When Ta3TeBr7 (space group P3m1) is calculated with HSE06, the calculated electronic band gap is 1.44 eV.
We ran HSE06 on PbTb2I2 (space group P-3m1) (remark: 4f levels left out) and found that its calculated electronic band gap is 0.24 eV.
We ran HSE06 on Mg2VO4 (space group P4122) and found that its calculated electronic band gap is 2.90 eV.
We ran r²SCAN on Co4Ga3Ge (space group Im-3m) and found that its calculated electronic band gap is 0.00 eV.